Calculated properties

r2SCAN+U predicts that PaUO4 [P4/mmm] has a formation energy from the elements of -3.84 eV per atom.
DFT-r2SCAN gives orthorhombic AuK3Ge4 [Pmmn] an electron effective mass of 0.57 m0.
DFT-r2SCAN predicts that Eu3YV4O16 [C222] has a NV (300 K) of 8.9e+20 cm⁻³, an E(VB) − E(VB−1) in the spin channel of the valence-band maximum of 0.00 eV and an E_VBM − E_VBM(opposite spin) of 0.26 eV.
DFT-r2SCAN predicts that tetragonal ZnRu3V2 [P4/mmm] has a V–Ru nearest-neighbor distance of 2.50 angstrom and a Ru–Zn nearest-neighbor distance of 2.65 angstrom.
DFT-r2SCAN gives Hf7B6CN2 [Cmmm] a wavelength of the reflectance dip of 580 nm and a dip reflectance of 47 %.
DFT-r2SCAN gives IrPdAl2 [P4/mmm] an absolute value of eQV_zz/h at the aluminum nucleus of 0.958 MHz and a position of the highest-frequency peak in the aluminum NQR spectrum of 0.288 MHz.
DFT-r2SCAN predicts that ruthenium-99 Mössbauer spectra of orthorhombic RuLaB4 [Pbam] has a Ru Mössbauer isomer shift with respect to ruthenium metal of -0.27 mm/s, a Ru quadrupole coupling constant of 0.47 mm/s, an EFG tensor eigenvalue Vzz for Ru of 6.07 ×10²¹ V/m² and a Ru quadrupolar asymmetry parameter ηQ of 0.19.
r2SCAN+U predicts that BiPuO4 [I41/amd] has a number of electrons in occupied 5f states per Pu atom of 4.7, a barycentre of the filled part of the Pu 5f band referenced to the Fermi energy of -1.65 eV, a number of electrons in occupied 2p states per O atom of 4.8 and a barycentre of the filled part of the O 2p band referenced to the Fermi energy of -2.88 eV.
DFT-r2SCAN gives 12L-perovskite Ir3CeBa4O12 an Ir–O nearest-neighbor distance of 1.97 angstrom, a Ce–O nearest-neighbor distance of 2.21 angstrom and a Ba–O nearest-neighbor distance of 2.78 angstrom.
r2SCAN+rVV10 predicts that K2Na2TeS [P4mm] has a formation energy from the elements of -1.22 eV per atom.
DFT-r2SCAN gives orthorhombic Yb2CaLi4As2P2 [Immm] a number of electrons in occupied 5d states per Yb atom of 1.9, a number of electrons in occupied 4f states per Yb atom of 13.8, a barycentre of the filled part of the Yb 4f band referenced to the Fermi energy of -0.48 eV, a number of electrons in occupied 4s states per As atom of 1.5, a barycentre of the filled part of the As 4s band referenced to the Fermi energy of -10.68 eV and a number of electrons in occupied 4p states per As atom of 4.5.
r2SCAN+U predicts that CeNb6Cl18 [R-3] has an EFG tensor eigenvalue Vzz for Nb of -7.22 ×10²¹ V/m², a Nb quadrupolar asymmetry parameter ηQ of 0.01, an absolute value of eQV_zz/h at the niobium nucleus of 55.9 MHz and a position of the highest-frequency peak in the niobium NQR spectrum of 9.31 MHz.
DFT-r2SCAN predicts that tetragonal RuCrVTa [P4mm] has an EFG tensor eigenvalue Vzz for Ta of 1.99 ×10²¹ V/m², a Ta quadrupolar asymmetry parameter ηQ of 0.00, an absolute value of eQV_zz/h at the tantalum nucleus of 152 MHz, a position of the highest-frequency peak in the tantalum NQR spectrum of 32.6 MHz, an EFG tensor eigenvalue Vzz for V of -0.88 ×10²¹ V/m² and a V quadrupolar asymmetry parameter ηQ of 0.00.
DFT-r2SCAN predicts that trigonal RhYTeO6 [P-31c] has a number of electrons in occupied 4d states per Y atom of 1.0, a normalized first moment of the occupied Y 4d projected density of states about the VBM of -4.36 eV, a number of electrons in occupied 4d states per Rh atom of 7.3, a normalized first moment of the occupied Rh 4d projected density of states about the VBM of -2.05 eV, a number of electrons in occupied 5s states per Te atom of 0.8 and a normalized first moment of the occupied Te 5s projected density of states about the VBM of -10.43 eV.
r2SCAN+rVV10 gives monoclinic Tl2SbI5 [C2/m] a mean atoms-in-molecules (AIM) basin volume for Tl of 36.4 Å^3, a mean atoms-in-molecules (AIM) basin volume for Sb of 22.9 Å^3 and a mean atoms-in-molecules (AIM) basin volume for I of 47.3 Å^3.
r2SCAN + spin-orbit coupling predicts that rhombohedral VSeS [R-3m] has a magnetic anisotropy energy density of -1.28 MJ/m³, an E_MAE of -0.46 meV per magnetic atom and a spin contribution to the magnetization of 0.21 T.